Calculations on Ni2In-type rubidium sulphide with r2SCAN+rVV10 and r2SCAN yield a position of the strongest infrared absorption band of 176 cm^-1, a maximum IR mode intensity of 291 km/mol, a total infrared intensity of 530 km/mol and a max. polar LO freq. of 236 cm^-1. With r2SCAN+rVV10, we obtain for rhombohedral Rb4LaCe3S8 (space group No. 166) (temp. 300 K) a cubic force at classical thermal amplitudes (% of harmonic) of 19 and a percentage contribution of four-phonon processes to the scattering of heat-carrying phonons of 8.